At the scalar-relativistic r2SCAN level, a neutral Sc atom interacting with a neutral Nb atom in vacuum (lowest electronic state found, positive if the Nb end is positive) shows a μ(R = 1.2 Å) of 0.31 D, a μ(R = 1.3 Å) of -0.24 D, a μ(R = 1.4 Å) of -0.75 D, a μ(R = 1.5 Å) of -1.16 D, a μ(R = 1.6 Å) of -1.48 D and a μ(R = 1.8 Å) of -1.90 D.
According to rev-vdW-DF2, C54 Al2Ru has a maximum phonon frequency without LO-TO splitting of 457 cm⁻¹, an E_ZPE of 0.049 eV atom⁻¹ and a molar vibrational entropy at 298 K (per mole of formula units) of 68.2 J/(mol K).
At the LAK on r2SCAN geometries level, 4H-SiC (P63mc) with Sb on 2.78% of the Si sites (1.3×10²¹ cm⁻³) (periodic array of neutral dopants, site beside 4 C (quasi-cubic), at the undoped r2SCAN lattice, site symmetry 3m, no spin-orbit coupling) (remark: not checked against measurements; another form is close in energy, and other methods may prefer it) shows an E_F relative to the CB edge (undoped host, rigid bands, equal number of added electrons) of 0.370 eV and a rigid-band DOS at E_F of the host at the same n-type carrier concentration of 7.9e+21 per eV per cm³.
According to RPBE//rev-vdW-DF2, the MoSi2(10-11) surface reaction CH3C(CH2)N* → CH3C(CH)N* + H* (hexagonal crystal structure, Si-terminated slab) (remark: not checked against measurements) has a surface reaction energy ΔE, each adsorbate in its own cell of 0.01 eV.
According to ωB97M-V//ωB97X-D3(BJ), the pre-reaction complex of the gas-phase reaction WF6 + Si(NH2)3 → WF5 + SiF(NH2)3 (doublet; second reactant: a molecular model of a K centre, which is a threefold Si with an unpaired electron; surface modeled: silicon nitride) (remark: not checked against measurements; strong spin-orbit coupling is left out) has an enthalpy relative to the separated reactants at 298 K of -8.8 kJ mol⁻¹.
According to a collision-limit estimate on CCSD(T)//PBE0-D3(BJ), the gas-phase reaction AlCl2(OiPr) → AlCl2 + OiPr (remark: not checked against measurements) has a log10(k∞,max/s⁻¹) at 200 °C of -34.0, a log10(k∞,max/s⁻¹) at 300 °C of -24.6 and a log10(k∞,max/s⁻¹) at 400 °C of -18.0.
At the CCSD(T)//ωB97X-D3(BJ) level, SbH2F → SbHF + H (gas phase) (remark: not checked against measurements) shows a bond dissociation energy (BDE) at 0 K of 2.75 eV.
According to ωB97M-V//ωB97X-D3(BJ), TaO(OH)3 → Ta(OH)3 + O (gas phase) (remark: not checked against measurements) has a bond dissociation energy (BDE) at 0 K of 7.91 eV.
At the r2SCAN+rVV10 level, Y-substituted wurtzite AlN (33.3% cation-site substitution) ((0001) film at -1% biaxial strain, one quasi-random Al32Y16N48 cell) (remark: this method missed its lab check) shows a high-frequency relative permittivity ε_∞ perpendicular to c of 5.18 and a high-frequency dielectric constant parallel to the c axis of 5.25.
At the PBEsol (partly with r2SCAN force constants) + T-matrix and Boltzmann transport level, Fe on Zn's site in ZnInGaO4 (R3m) (ordered model, charge +2, 4 unpaired electrons, no free-carrier scattering, 1e20 defects/cm³, averaged over directions) (remark: the same calculation in r2SCAN missed its lab check on dopants that give free carriers; the defect's scattering is probably a little low; leaves out scattering by the defect's spin or reorientation; the real, disordered material conducts heat much less well) shows a lattice thermal conductivity at 300 K with a boundary scattering length of 20 nm of 4.73 W/(m·K), a lattice thermal conductivity at 300 K with a boundary scattering length of 100 nm of 7.89 W/(m·K) and a lattice thermal conductivity at 300 K with a boundary scattering length of 1000 nm of 13.1 W/(m·K).
At the ωB97X-D3(BJ) level, gaseous WOF2⁻ (doublet, anion of: difluorooxotungsten) shows a harm. freq. (mode 1/6, ascending) of 145 cm⁻¹, a harm. freq. (mode 2/6, ascending) of 174 cm⁻¹, a harm. freq. (mode 3/6, ascending) of 177 cm⁻¹, a harm. freq. (mode 4/6, ascending) of 568 cm⁻¹, a harm. freq. (mode 5/6, ascending) of 596 cm⁻¹ and a harm. freq. (mode 6/6, ascending) of 1016 cm⁻¹.
According to r²SCAN, an extra Li atom in amorphous Ti42C17N41 (relaxed from the largest voids, mean over sites) (remark: a learned potential made the glass) has a Q_B(Li), relaxed site of 0.88 e, a Bader volume of Li at its equilibrium site of 3.2 Å3, an atomic magnetic moment of Li at a local energy minimum of 0.0 Bohr magnetons and a distance from Li to its nearest neighbor at rest of 2.02 angstrom.
At the LAK on r2SCAN geometries level, arsenic-doped 4H-SiC (P6_3mc) containing 1.3×10²¹ cm⁻³ of substitutional As_C (2.78% of that sublattice) (periodic array of neutral dopants, site beside 4 Si (hexagonal), at the undoped r2SCAN lattice, site symmetry 3m, no spin-orbit coupling) (remark: the same calculation in HSE06 missed its lab check; another form is close in energy, and other methods may prefer it) shows a calculated energy gap change of the dopant-free host with an equal number of excess electrons in a homogeneous neutralizing background of -0.034 eV, an optical mass m_opt with the donors replaced by host atoms and jellium at the same free-electron count of 0.454 m0 and an intraband plasma frequency of the pure host at equal electron doping with a homogeneous neutralizing background of 2.02 eV.
At the RPBE on rescaled rev-vdW-DF2 geometries level, a single In-for-Ni substitution in the outermost atomic layer of the Ni-terminated (100) facet of δ-Ni2Si (axes b < a < c, In relaxes off the site) (remark: the same calculation in rev-vdW-DF2 missed its lab check on pure metals) shows a segregation energy relative to the equivalent site 4.4 Å below the surface (negative if this site is favored) of -2.77 eV.
At the r2SCAN+rVV10 level, the reaction Hf(NEtMe)4 → C12H31HfN4* + H* (by C-H scission; Hf(NEtMe)4 = tetrakis(ethylmethylamido)hafnium) at a full inhibitor layer of 3-hexyne (bound by hexyne → C6H9* + ½ H2; 2.7 per nm²), less one molecule per cell, on Cu(111) (clean surface) (1.48 nm² cell) (remark: the inhibitors move aside, over an unknown barrier) shows a Bader charge of the reacting Cu atom at the transition state of 0.04 e, a Bader charge of the reacting C atom at the transition state of 0.49 e and a Bader charge of the reacting H atom at the transition state of -0.27 e.
According to rev-vdW-DF2, the fragmentation of adsorbed AlH(CH3)I into AlHI and CH3 adspecies on Al-terminated Al3Ta(110) (remark: this method puts whole depositions too far uphill) has a surface reaction energy ΔE, each adsorbate in its own cell of 0.68 eV.
According to PBEsol on rescaled r2SCAN geometries, a freestanding [110]-oriented nanowire, 1.65 nm in diameter, of tetragonal Si2W (I4/mmm) (72 atoms per repeat, as W24Si48) (remark: not checked against measurements) has an energy per atom relative to the bulk crystal at 0 K of 0.557 eV atom⁻¹ and an excess energy per unit nominal surface area at 0 K of 2.74 J/m2.
At the r²SCAN level, the asymmetric 41.0° grain boundary (1 -11 7)/(3 -3 1) (Σ57) in fcc Ir shows an excess volume per unit area of 0.41 angstrom and a shortest Ir-Ir contact of 2.39 angstrom.
According to harmonic transition-state theory on r2SCAN+rVV10//rev-vdW-DF2, SiHCl3(ads) → SiCl3(ads) + H(ads) on Si-terminated IrSi(011) (axes b < a < c) (remark: the same calculation in rev-vdW-DF2 missed its lab check on barriers) has a log10 of the forward rate constant in s⁻¹ at 200 °C of 11.9, a log10 of the forward rate constant in s⁻¹ at 300 °C of 11.9, a log10 of the forward rate constant in s⁻¹ at 400 °C of 11.9, a 300 °C reverse rate constant per site at unit coverages, log10(k/s⁻¹) of -2.2 and a log10 γ at 300 °C, γ = reaction probability per gas-surface collision of -0.1.
According to ωB97M-V//ωB97X-D3(BJ), gaseous RuF2(CO)2⁻ (anion of: dicarbonyldifluororuthenium) has a ground-state 2S + 1 value of 2.
According to r2SCAN+rVV10, SiMe2Cl2 adsorbed on α-quartz SiO2(0001) with 9.7 geminal silanols per nm² (coverage 0.70 per nm², intact) (remark: this method missed its lab check) has an adsorption energy (negative if bound) of -0.39 eV.
At the rev-vdW-DF2 level, the dissociation step *CH2C(C)C(CHC)CHCHCC → *CCHCCHCHCC + *CH2CC on the (10-11) facet of Ru (remark: this method missed its lab check) shows an E_a from the adsorbed reactant of 0.73 eV.
According to PBEsol (partly with r2SCAN force constants) + T-matrix and Boltzmann transport, Si on P's site in zinc-blende AlP (F-43m) (charge -1, no free-carrier scattering, 1e20 defects/cm³) (remark: the same calculation in r2SCAN missed its lab check on dopants that give free carriers; the defect's scattering is probably a little low; the change in the bonds probably reaches beyond the atoms calculated) has a lattice thermal conductivity κ_L at 300 K including only the force-constant perturbation of the defect of 71.2 W/(m·K).
According to rev-vdW-DF2, SiO on W(110) (remark: this method missed its lab check) has an adsorption energy E_ads (negative = bound) of -3.42 eV and an E_form (ref. H2O(g), SiH4(g), H2(g)) of -2.11 eV.
According to HSE06 on r2SCAN geometries, H on N's site at the threading edge (a-type) dislocation in GaN (P63mc) (Burgers vector 1/3⟨11-20⟩, line along [0001], glide plane (1-100), core structure: 5/7 ring, one defect per 10.4 Å of line) (remark: the same calculation in r2SCAN missed its lab check in Si) has a binding energy to the dislocation (positive = attractive) at a Fermi level 1.6 eV above the VBM of 4.26 eV and a binding energy to the dislocation (positive = attractive) at a Fermi level 2.8 eV above the VBM of 5.62 eV.
At the GGA-PBEsol level, the band of the scissor of SiH2 bonded to Ge and Si (one mode per cell) at the reacting site after the step Si2H6(g) → Si2H5* + H* (at two bonded surface atoms (bare Ge and bare Ge)) on H-terminated Si(110) (apart from the reaction site) (1.3 nm² cell) (remark: not checked against measurements; the product may have lower forms; rough, from few k-points) shows an in-plane IR intensity per cell (x + y) of 11 km/mol.
According to LAK on r2SCAN geometries, Ti-doped β-Ga2O3 (C2/m, 4.17% of Ga sites substituted, 1.6×10²¹ cm⁻³) (periodic array of neutral dopants, site beside 6 O, at the undoped r2SCAN lattice, site symmetry m, no spin-orbit coupling) (remark: the same calculation in HSE06 missed its lab check; dopant states pin the Fermi level, so the carrier count is an estimate) has a calculated doping-induced band gap change between the host-like band edges of 0.136 eV.
At the transition-state theory on optB88-vdW//r2SCAN+rVV10 (no better than guessing on published processes) level, the initial uptake of bis(ethylcyclopentadienyl)ruthenium after the inhibitor 1,2,4-triazole (100 Pa; a full layer wherever it stays) on clean Ru(0001) vs. SiOCH modelled as methylated a-SiO2 with 2.8 Si-CH3/nm² and 1.4 OH/nm² (precursor at 10 Pa) (remark: r2SCAN+rVV10 missed its lab check on sticking probabilities; first steps on ideal surfaces, not a film's selectivity; one patch of a glass that a learned potential made; the slab may have a lower form; this approach missed its lab check on selectivity; uptake on Ru(0001) is rough; uptake on SiOCH may be too high) shows a log10[uptake rate on Ru(0001) / uptake rate on SiOCH] at 250 °C of 9.4 and a log10[uptake rate on Ru(0001) / uptake rate on SiOCH] at 350 °C of 7.0.
At the scalar-relativistic r2SCAN level, a free pair of neutral helium atoms (lowest electronic state found, relative to the separate atoms) (remark: this method missed its lab check on noble gases' repulsion below 80 eV) shows an interaction energy at a separation of 0.25 Å of 88.20 eV, an interaction energy at a separation of 0.3 Å of 65.23 eV, an interaction energy at a separation of 0.35 Å of 50.82 eV, an interaction energy at a separation of 0.4 Å of 40.57 eV, an interaction energy at a separation of 0.45 Å of 32.94 eV and an interaction energy at a separation of 0.5 Å of 27.07 eV.
At the r²SCAN level, an In atom (bonded to 5 O; 3.86 Å from the defect) at an O vacancy holding two H (charge +2; as one H on metal and a hydroxyl; the missing O was bonded to 3 In; nearest metals In at 1.8 Å, In at 2.5 Å, In at 2.7 Å, Zn at 3.3 Å and In at 3.5 Å) in amorphous In-Ga-Zn oxide (In:Ga:Zn = 3:1:1) (remark: not checked against measurements; a learned potential made the glass; without the cell's charged background, about 0.2 eV higher per unit of positive charge; with the core hole its sign may differ) shows an initial-state In 1s core-level shift (CLS) from the mean In binding energy in the defect-free film of 0.09 eV and a defect-induced initial-state shift in the In 1s binding energy of the same atom of -0.15 eV.
According to ωB97M-V//ωB97X-D3(BJ), the product complex of the gas-phase reaction Si(CH3)3(NHSi(CH3)3) + Si(OH)3(Si(OH)3) → Si(CH3)3(Si(OH)3) + Si(CH3)3(NHSi(OH)3) (singlet; second reactant: a molecular model of an oxygen vacancy, which is an Si-Si bond; surface modeled: silica) (remark: not checked against measurements) has an enthalpy relative to the separated reactants at 298 K of -71.1 kJ mol⁻¹.
At the r2SCAN+rVV10 level, a 180° wall with an (010) wall plane in the polar o-phase (Pca2_1) of Hf0.5Zr0.5O2 (with the tetragonal pattern reversed and the polar layers in register, which is locally Pbca, cations ordered in planes that alternate along c) shows a Hf mean bond length (domain interior) of 2.144 angstrom, a Zr mean bond length (domain interior) of 2.159 angstrom, a d_mean(Hf) at the domain wall of 2.142 angstrom, a d_mean(Zr) at the domain wall of 2.158 angstrom, an average Hf bond length at the saddle point of domain-wall motion of 2.173 angstrom and an average Zr bond length at the saddle point of domain-wall motion of 2.185 angstrom.